DFT results

DFT (r2SCAN) predicts that H in an interstitial position in 2H-MoS2 (2H structure with measured lattice constants, Cs-symmetric defect in charge state 0) has a hydrogen–sulfur bond distance in the defect center of 1.397 Å and a total spin moment m_spin of 1 Bohr magnetons.